A surface Ti atom (bonded to 8 Si, and to S of the adsorbate; level with the adsorbate-free surface's top heavy atom) beside intact adsorbed BuSH on bare C54-phase TiSi2(001) (coverage 0.64 per nm²) was studied in PBEsol ΔSCF on r2SCAN+rVV10 geometries (remark: its lab check passed, but had no case like this; the thin slab distorts; the surface is metastable, as it has a lower form), where its binding energy offset of the titanium 2p3/2 photoemission peak from the substrate's own peak equals 0.47 eV.